Calculated properties

Within DFT-r2SCAN, Rb2SiF6 (space group Fm-3m) is found to have an atomic volume of 16.5 Å3/atom. Within DFT-r2SCAN, Sc6Ru5Pt (space group Cmmm) is found to have an atomic volume of 16.4 Å3/atom. Within r2SCAN+U, BiVO3 (space group P21/c) is found to have an atomic volume of 12.0 Å3/atom. MgGa2O4 (magnesium gallium oxide) (space group P4122) was studied in DFT-r2SCAN, where its atomic volume equals 10.1 Å3/atom. AgSbSe2 (silver antimony diselenide) (space group C2/c) was studied in r2SCAN+rVV10, where its atomic volume equals 24.7 Å3/atom. Ba3Bi2F12 (space group P1) was studied in DFT-r2SCAN, where its atomic volume equals 17.1 Å3/atom. BaIrCuAl5 (space group Imm2) was studied in DFT-r2SCAN, where its atomic volume equals 19.3 Å3/atom. Within DFT-r2SCAN, Ag2Au2Al (space group Cmc21) is found to have an atomic volume of 17.4 Å3/atom. Zr5PdZn4 (space group P4/mmm) was studied in DFT-r2SCAN, where its atomic volume equals 18.4 Å3/atom. Within DFT-r2SCAN, Zr12TiZn3 (space group P4/mmm) is found to have an atomic volume of 20.9 Å3/atom. Pd8In2Sn (space group Immm) was studied in DFT-r2SCAN, where its atomic volume equals 16.9 Å3/atom. Within r2SCAN+rVV10, Y3C2 (space group R-3m) is found to have an atomic volume of 21.2 Å3/atom. Cs2ThBr6 (space group Fm-3m) was studied in r2SCAN+rVV10, where its atomic volume equals 38.1 Å3/atom. Within r2SCAN+rVV10, SrLaAuTe2S (space group Cmcm) is found to have an atomic volume of 28.9 Å3/atom. HfZr2Rh5 (space group Pbam) was studied in DFT-r2SCAN, where its atomic volume equals 16.3 Å3/atom. Within DFT-r2SCAN, BaMgGa (space group Pnma) is found to have an atomic volume of 29.6 Å3/atom.